HISS run on monoclinic HfO₂, Al_Hf, overall spin moment 1 μB when the defect charge is 0, 0 μB when it is -1 (remark: the same atoms are lower as another defect; such values missed their lab check) finished: luminescence band width at 0 K for capture of an electron by the defect with charge 0 = 0.57 eV
BEEF-vdW on rescaled rev-vdW-DF2 geometries run on subsurface interstitial H under the Ru/Si-terminated CsCl-type RuSi(110) surface, the most weakly bound atom of an adsorbed layer of 9.6 H atoms/nm² (7 per cell), with the others left on the surface, most stable site up to 2.15 Å deep (remark: the same calculation in rev-vdW-DF2 missed its lab check on pure metals) finished: energy relative to adsorbed H = 1.28 eV
harmonic transition-state theory on optB88-vdW//rev-vdW-DF2 run on SiH₃F* → SiH₃* + F* on Mo(110) (remark: the same calculation in rev-vdW-DF2 missed its lab check on barriers; it probably has a faster way to split) finished: log10 of the forward rate coefficient in s⁻¹ at 200 °C = -0.8, log10 of the forward rate coefficient in s⁻¹ at 300 °C = 1.6, log10 of the forward rate coefficient in s⁻¹ at 400 °C = 3.2, log10 of the reverse rate coefficient in s⁻¹ per surface site at 300 °C, for unit coverages of the reacting species = 2.0, log10 of the reactive uptake coefficient per gas-surface collision at T = 300 °C = 0.0
rev-vdW-DF2 run on elementary step N₂O* → NO* + N* over Ru(0001) in the presence of 1.3 adsorbed PhEt molecules per nm², 1.59 nm² cell, PhEt: ethylbenzene finished: d_TS(N–N) of the breaking bond = 1.67 Å, magnitude of the imaginary frequency at the transition state in the rigid-slab approximation = 331 1/cm, q_Bader(ads) at the TS = -1.29 e, E_ZPE(TS) − E_ZPE(IS) = -0.02 eV
DD-RSH-CAM run on 4H-SiC, Ru_Si, 2b site, CN = 4 (C), d_avg = 1.89 Å (remark: a charge may not be stable) finished: highest stable charge state = 2 e
HSE06 run on hexagonal GaN, Ir_Ga, overall spin moment 2 μB when the defect charge is 0, 3 μB when it is -1 (remark: such values missed their lab check) finished: reorganisation energy λ for q = 0, starting at the q = -1 equilibrium geometry = 0.66 eV, Huang-Rhys parameter for charge state 0, from the relaxed geometry of charge state -1 = 21, ħω_eff, charge state q = 0, along the 0/-1 configuration coordinate = 27 meV, reorganisation energy λ for q = -1, starting at the q = 0 equilibrium geometry = 0.66 eV, Huang-Rhys parameter for charge state -1, from the relaxed geometry of charge state 0 = 21, ħω_eff, charge state q = -1, along the 0/-1 configuration coordinate = 26 meV
transition-state theory on ωB97M-V//r2SCAN+rVV10 run on α-cristobalite SiO₂(101) with single silanols (one OH per surface Si) at 4.9 per nm², reaction O-WF5* + H2O2 → O-WF4(OOH)* + HF (co-reactant's ligand exchange; following O-H* + WF6 → O-WF5* + HF; the grafted W is bonded to one O of the surface), periodic surface cell, 1.63 nm² (remark: r2SCAN+rVV10 missed its lab check on barriers; a lower path may exist; the products lie above the transition state) finished: log10 of the number of barrier crossings per second per free site from the gas at 1 Torr, 100 °C = -4.9, log10 of the number of barrier crossings per second per free site from the gas at 1 Torr, 200 °C = -4.0, log10 of the number of barrier crossings per second per free site from the gas at 1 Torr, 300 °C = -3.5, log10 of the number of barrier crossings per second per free site from the gas at 1 Torr, 400 °C = -3.0, log10[k(100 °C)/s⁻¹], starting from the adsorbed state = -1.7, log10[k(200 °C)/s⁻¹], starting from the adsorbed state = 0.9
a mean-field microkinetic model on RPBE//rev-vdW-DF2 (worse than guessing on published processes) run on thermal ALD of Al3Ti on Al-terminated Al3Ti(110) from Ti(N(CH3)2)3Cp, then Al(CH3)2Cl, then H2, doses: 10 Pa for 2 s then 100 Pa for 10 s then 100 Pa for 10 s, with 5 s purges (remark: this model missed its lab check; the model has no sink for the precursor's carbon, so any that stays limits growth; saturation is unsure, as dense layers rebuild the surface; no growth of Al3Ti, with solid C favoured; that may be false, as this functional puts deposition too far uphill; the co-reactant alone keeps depositing its own metal; not yet steady) finished: net Al gain per ALD cycle at a substrate temperature of 300 °C = 0.45 atoms/nm², net Ti gain per ALD cycle at a substrate temperature of 300 °C = 0.00 atoms/nm²
PBEsol run on Sb on the Si site at the Σ11 (113)[1-10] symmetric tilt grain boundary in fluorite CoSi₂, 1 solute atom per 0.94 nm² (remark: not checked against measurements; the fracture surfaces are metastable) finished: Rice-Wang embrittlement energy per solute atom, signed negative for embrittlers and positive for cohesion enhancers, solute not redistributed after cleavage = -1.01 eV
r2SCAN+rVV10 run on tetragonal (P42/nmc) ZrO2 with Sc on 3.12% of the cation sites and F on 1.56% of the anion sites, stress-free, one quasi-random Zr31ScO63F cell finished: effective CN of F = 3.0, mean interatomic distance from F to its bonded neighbors = 2.235 Å
ωB97M-V//r2SCAN+rVV10 run on amorphous Si₃N₄ film surface with NH₂ and NH site densities of 4.3 and 4.3 nm⁻², respectively, reaction Mo(CO)6 → Mo(CO)5* + CO, simulation cell cross-section 1.16 nm² (remark: r2SCAN+rVV10 missed its lab check on barriers; its edge-sharing tetrahedra may be unusually reactive; one patch of a glass that a learned potential made; the slab has a lower form) finished: activation energy from the adsorbed state = 1.17 eV, ΔE‡ relative to the separated reactants = 0.57 eV
HSE06 run on Hf adatom on a freestanding 2H-WS₂ monolayer (remark: the same atoms are lower as another defect; the spin is unsure; such sites, shapes and spins missed their lab check) finished: net spin magnetic moment (q = 0) = 4 Bohr magnetons
HSE06 on r2SCAN+rVV10 geometries run on polar orthorhombic (Pca21) Hf0.5Zr0.5O2 with Al on 6.25% of the cation sites and compensating vacancies on 1.56% of the O sites, (001) film at +2% biaxial strain, one quasi-random Hf15Zr15Al2O63 cell, lowest unconstrained path found for polarization reversal in 32 formula units (remark: not checked against measurements; the path passes a structure below both polar states; its saddle is one of uniform reversal) finished: polarisation switching barrier = 25.3 meV per formula unit
B2GP-PLYP-D3(BJ)//ωB97X-D3(BJ) run on the gas-phase dissociative electron attachment e⁻ + CoO2 → CoO⁻ + O (remark: not checked against measurements; a ground state's spin is unsure) finished: thermochemical threshold E_th(0 K) = 2.02 eV
PBEsol run on La,Y-codoped polar orthorhombic (Pca2_1) ZrO₂ with La on 6.25% and Y on 6.25% of the cation sites and compensating vacancies on 3.12% of the O sites, σ = 0, Zr₂₈La₂Y₂O₆₂ SQS (one configuration), monodomain, direction 1 = longest axis, direction 3 = +P defined from the fluorite structure (remark: not checked against measurements; the polar phase is strongly distorted) finished: piezoelectric coefficient d31 = 17.0 pm/V, piezoelectric coefficient d32 = -9.1 pm/V, piezoelectric coefficient d15 = 8.3 pm/V, piezoelectric coefficient d24 = 28.2 pm/V
r2SCAN+rVV10 run on crystalline MgCl₂ (R-3m), etch reaction MgCl2(s) + 2 HNMe2(g) → Mg(NMe2)2(g) + 2 HCl(g) finished: overall reaction energy, normalised to the number of atoms removed = 6.04 eV
PBE0-D3(BJ)//ωB97X-D3(BJ) run on gaseous H3PO4, name: phosphoric acid (remark: not checked against measurements) finished: adiabatic ionization potential = 10.35 eV
rev-vdW-DF2 run on clean Si0.5Ge0.5(001)-2×1, band of the Si-H stretch of SiH3 bonded to Si (one mode per cell) at the reacting site after the step SiH4(g) → SiH3* + H* (at the two atoms of one dimer (bare Si and bare Si)), 2.5 nm² cell (remark: not checked against measurements; the product may have lower forms) finished: IR intensity per cell with the field normal to the surface = 21 km/mol
PBEsol on rescaled r2SCAN geometries run on TaN (P-6m2), isolated 0.73 nm thick (11-20) slab, 5 ML thick (remark: functionals differ widely on its moments) finished: N(E_F) = 0.390 states/(eV atom)
HSE06 on r2SCAN+rVV10 geometries run on (Sc, Nb)-codoped t-HfO₂ (P42/nmc) with dopants on 12.5% and 12.5% of cation sites, respectively, fully relaxed, single Hf₂₄Sc₄Nb₄O₆₄ SQS (remark: not checked against measurements) finished: calculated energy band gap (counting any defect levels) = 4.82 eV
HSE06 on r2SCAN geometries run on amorphous 5:1:3 indium-gallium-zinc oxide, In atom (bonded to 6 O at 2.04 to 2.49 Å), melt-quench model no. 2, without defects (remark: such values missed their lab check, which had only other elements; a learned potential made the glass) finished: nuclear quadrupole interaction constant C_Q(¹¹⁵In) = 296 MHz
r2SCAN with half a core hole run on amorphous In-Ga-Zn oxide (In:Ga:Zn = 1:3:2), O atom (neighbours Ga at 1.86 Å (which has 4 O), Ga at 1.94 Å (4 O), Zn at 2.17 Å (5 O), In at 2.20 Å (5 O)), defect-free, quenched sample 2, 1 eV broadening, energy scale calibrated to ZnO's measured peak (remark: not checked against measurements; a learned potential made the glass) finished: peak absorption cross section at the oxygen K edge (1st peak out of 2) = 1.02 Mb, O K-edge XAS intensity at the top of peak 2 of 2 (as a cross section) = 1.37 Mb
r2SCAN+rVV10 run on single Pt adatom on a free-standing pristine InSe monolayer, at the saddle point for penetration through the sheet finished: out-of-plane distance from the center plane of the sheet = 1.44 Å, Bader effective charge of Pt, positive for electron loss = -0.52 e, Hirshfeld moment on Pt = 0.00 Bohr magnetons, total magnetic moment = 0 Bohr magnetons, d_min(Pt–In) = 2.55 Å, d_min(Pt–Se) = 2.56 Å
r2SCAN+rVV10 run on amorphous SiOCN with 11 at.% H (Si₄₀O₄₀N₁₈C₁₀H₁₄ model), reaction Si-O + HF → Si-F + H-O of one molecule with one Si-O bond, at one 1.65 Å bond picked for a low transition state, with the attacked Si bonded to 1 O, 2 N and 1 C, and the leaving O to 2 Si at an angle of 121° to the bond, before the molecule comes (remark: the glass is a bond-switching model) finished: atoms-in-molecules (AIM) charge on the Si undergoing attack = 3.05 e, QTAIM charge of the leaving O atom = -1.62 e
rev-vdW-DF2 run on SiH₃SiH₂ adsorbed on I-precovered (6.5 nm⁻²) Si-terminated TaSi₂(10-12), cell cross-section 1.53 nm^2 (remark: the surface itself rearranges; an adsorbed state may be short-lived; the search may have missed a lower arrangement of the layer) finished: net atoms-in-molecules (AIM) charge of the adsorbate = 0.00 e, work-function difference between the surface with and without the adsorbate = -0.11 eV, upper end of the adsorbate's harmonic vibrational spectrum = 2150 1/cm
r2SCAN+rVV10 run on short-circuited WN(0001)/Hf₀.₅Zr₀.₅O₂(001)/WN(0001) capacitor with a polar Pca2_1 film and N-terminated electrodes, 8 cation planes thick, ordered alloy, NiAs-type WN strained to fit the film, abrupt single-domain model, polarization counted from cubic fluorite, at the interface that the polarization points toward (remark: not checked against measurements; the electrode is strained by up to 7.2%; the relaxation didn't fully converge; an electrode reconstructed; the film reconstructed here) finished: areal number density of film O to electrode W contacts = 3.8 per nm², shortest contact distance between film O and electrode W atoms = 1.97 Å, average O–W contact length (O in the film, W in the electrode) = 1.97 Å, areal number density of film Hf to electrode N contacts = 3.8 per nm², shortest contact distance between film Hf and electrode N atoms = 2.18 Å, average Hf–N contact length (Hf in the film, N in the electrode) = 2.18 Å
ωB97X-D3(BJ) run on gaseous GaMe(SH)⁻, singlet, anion of: methyl(sulfanyl)gallium finished: net Hirshfeld charge on the Ga atom = -0.18 e, Hirshfeld charge of the methyl ligand = -0.38 e, net charge on the sulfhydryl group from Hirshfeld population analysis = -0.44 e
DD-PBE0 run on substitutional Cl at the O site in a-InGaZnO with In:Ga:Zn = 3:1:1 (remark: a learned potential made the glass; not checked against measurements; some sites trap no further electrons; some of its traps are shallow in r2SCAN, and may ionise in a larger cell) finished: std. dev. of the charge-state transition level ε(+1/-1) over sites = 0.36 eV
PBEsol run on polar orthorhombic (Pca21) ZrO₂, stress-free, uniform polarization reversal through the tetragonal structure (remark: the same calculation in r2SCAN+rVV10 missed its lab check; real films switch at far lower fields) finished: intrinsic coercive field from the maximum slope of the switching path, forward = 10.7 MV/cm, intrinsic coercive field for backward switching, from the steepest slope of the energy path = 10.8 MV/cm
PBEsol (partly with r2SCAN force constants) + T-matrix and Boltzmann transport run on BN (F-43m), Si on N's site, charge -1, no free-carrier scattering, 1e20 defects/cm³ (remark: the same calculation in r2SCAN missed its lab check on dopants that give free carriers) finished: lattice thermal conductivity κ_L at 300 K in the mass-only approximation for defect scattering = 619 W/m-K
HSE06 run on Al-doped monoclinic HfO₂ (P21/c) with Al on 12.5% of cation sites and charge-compensating vacancies on 3.12% of O sites, fully relaxed, single Hf₂₈Al₄O₆₂ SQS finished: average low-frequency dielectric constant at constant strain = 17.3, smallest principal value of ε_r^S (static) = 14.3, intermediate principal value of the clamped static dielectric tensor = 18.5, highest principal static relative permittivity at constant strain = 19.2
one-shot HSE06 on r2SCAN+rVV10 orbitals and geometries run on (0001) slab in vacuum with 6 cation layers cleaved from bulk wurtzite AlN (space group P6_3mc), 3 each of F⁻ and H⁺ adsorbed on the positive and negative surfaces, respectively, per 2×2 cell of 33 Å² (remark: not checked against measurements; sensitive to the arrangement of H; the k-mesh can miss a band edge) finished: electron affinity of the P+ face measured from the bulk E_C = 4.60 eV, electron affinity of the P− face measured from the bulk E_C = -0.78 eV